When the gas-phase reaction WCl → W + Cl is calculated with PBE0-D3(BJ), the W-Cl bond length to the leaving ligand in the reactant is 2.264 Å, the Wiberg-Mayer bond order to the leaving group (total) is 1.00, the reciprocal of the compliance constant of the bond that breaks is 256 N/m, the Bader charge of the leaving ligand in the reactant is -0.60 e and the unrelaxed electronic dissociation energy is 402 kJ mol⁻¹.
We ran PBE0-D3(BJ) on the gas-phase reaction WCl2(OiPr)4 → WCl(OiPr)4 + Cl and found that its W-Cl bond length to the leaving ligand in the reactant is 2.416 Å, its Wiberg-Mayer bond order to the leaving group (total) is 0.63, its reciprocal of the compliance constant of the bond that breaks is 138 N/m, its Bader charge of the leaving ligand in the reactant is -0.63 e and its unrelaxed electronic dissociation energy is 426 kJ mol⁻¹.